Calculated properties

Compound  Space group  System  Method  Remark  Result  measured
CoPt2Fe  P4/mmm  -  WC  doubtful  magnetocrystalline anisotropy energy (positive for an easy axis) 0.857 meV/atom; K_MCA (> 0 for an easy axis) 10.30 MJ/m³  -
Fe2Pt7  #162  -  PBEsol  doubtful  magnetocrystalline anisotropy energy (positive for an easy axis) -0.494 meV/atom; K_MCA (> 0 for an easy axis) -5.492 MJ/m³  -
isoferroplatinum (FePt3)  -  +1.6% isotropic strain within the (001) plane  PBEsol  not the ground state; doubtful  magnetocrystalline anisotropy energy (positive for an easy axis) -0.274 meV/atom; K_MCA (> 0 for an easy axis) -3.025 MJ/m³; μ_orb of the most magnetic element 0.073 μB  FePt3 (chemically disordered, Fm-3m): magnetic anisotropy constant 0.006 MJ/m³ (film, uniaxial Ku, disordered by ion irradiation)
CoRu2Au  #123  -  WC  doubtful  magnetocrystalline anisotropy energy (positive for an easy axis) -0.023 meV/atom  -
Fe2CrCSn  P4/mmm  +2% biaxial strain in the (001) plane  PBEsol  doubtful  magnetocrystalline anisotropy energy (positive for an easy axis) 0.015 meV/atom; K_MCA (> 0 for an easy axis) 0.204 MJ/m³  -
SrMnPb  #129  at the lattice parameters of SrMnGe  PBEsol  doubtful  magnetocrystalline anisotropy energy (positive for an easy axis) -0.277 meV/atom; K_MCA (> 0 for an easy axis) -1.869 MJ/m³  -
FePt5  #123  -  BEEF-vdW  doubtful  magnetocrystalline anisotropy energy (positive for an easy axis) 0.366 meV/atom; K_MCA (> 0 for an easy axis) 3.812 MJ/m³  -
CoPt2Cu2  P-3m1  -  PBEsol  doubtful  magnetocrystalline anisotropy energy (positive for an easy axis) 0.042 meV/atom; K_MCA (> 0 for an easy axis) 0.517 MJ/m³  -